Calculated properties

Within a calculation of effective masses (r2SCAN on HSE06's structure, without spin-orbit coupling), AcGaO3 in R-3c is found to have an average effective mass of holes with the r²SCAN functional of 1.31 m0, an electron DOS mass of 0.33 m0, a smallest principal value of the conduction-band effective mass tensor of 0.31 m0, an electron effective mass in the heaviest direction of 0.35 m0, an interband spacing to the next-higher band at the electron band edge of 1.17 eV and a m*_DOS,h of 6.76 m0.

Within a calculation of effective masses (r2SCAN on HSE06's structure, without spin-orbit coupling), TlHS in No. 11 is found to have an average effective mass of holes with the r²SCAN functional of 0.55 m0, an electron DOS mass of 0.74 m0, a smallest principal value of the conduction-band effective mass tensor of 0.30 m0, an electron effective mass in the heaviest direction of 0.66 m0, an interband spacing to the next-higher band at the electron band edge of 0.65 eV and a m*_DOS,h of 0.93 m0.

Ruddlesden-Popper strontium orthotitanate was studied in a calculation of effective masses (r2SCAN on HSE06's structure, without spin-orbit coupling), where its average effective mass of holes with the r²SCAN functional equals 1.74 m0, its electron DOS mass equals 1.94 m0, its smallest principal value of the conduction-band effective mass tensor equals 0.45 m0, its interband spacing to the next-higher band at the electron band edge equals 0.88 eV, its m*_DOS,h equals 3.57 m0 and its mh* along the lightest direction equals 1.02 m0.